DFT results

With r²SCAN+rVV10, we obtain for MgTe (space group P6422) a frequency of the lowest-lying optic mode at the zone centre of 25 cm-1, a highest zone-centre vibrational frequency including the LO shift of 302 cm-1 and an average frequency of the IR-active modes of 53 cm-1.
With DFT (r2SCAN), we obtain for B5 Lu3 O12 (space group Pmna, orthorhombic) an E_f of -3.15 eV per atom.
With perturbation theory (r²SCAN+U), we obtain for Cu3 Na1 O2 (space group Ibam, orthorhombic) (temperature: 900, bands: hse06, carriers: electrons, doping: 19) a clamped-ion permittivity ε∞ used for AMSET transport calculations of 5.6.
With DFT (r2SCAN), we obtain for B6 C1 (space group Cmcm, orthorhombic) a magnetization M of 0.00 μB/atom.
Calculations on Zn4PtO5 (space group P42/mmc) with DFT (r2SCAN) yield a bulk modulus K of 160 GPa.
Calculations on Al10As4S9 (space group R3) with r²SCAN+rVV10 yield a magnetization M of 0.00 μB/atom.
Calculations on Al1 B6 Mg1 Ru1 (space group Pbam, orthorhombic) with DFT (r2SCAN) yield a ρ of 4.44 g/cm3, an energy relative to competing phases of 40 meV atom⁻¹, a cohesion energy of 5.67 eV per atom and a density of states at the Fermi level of 0.04 per eV per atom.
With r²SCAN+rVV10, we obtain for Ag1 Nb1 Se3 (space group Pnma, orthorhombic) an E_f of -0.57 eV per atom.
With DFT (r2SCAN), we obtain for CaTeO3 (space group Pnma) an E_f of -2.12 eV per atom. Experiment gives CaTeO3 (phase not stated) a formation enthalpy of -1123 kJ/mol, or -2.328 eV/atom.
Calculations on Sn2Sb (space group R-3m) with r²SCAN+rVV10 yield a calculated energy band gap of 0.00 eV.
Calculations on the Ga1 Mg2 Zn1(321) surface (space group I4/mcm, tetragonal) with DFT (r2SCAN) (remark: perhaps lowered by a distortion) yield a γ_surf of 0.74 J/m2.
With isotropic Eliashberg theory in r²SCAN, we obtain for B5 C5 Na4 (space group Cm, monoclinic) a Tc (isotropic Migdal–Eliashberg) of 49.7 K.